DFT-PBEsol gives MgCdVO4 (Cm) (remark: doubtful: the cell and its end members may not have kept one structure) a formation energy referenced to the C2/m phases of Mg2VO4 and Cd2VO4 of 7.774 meV/atom.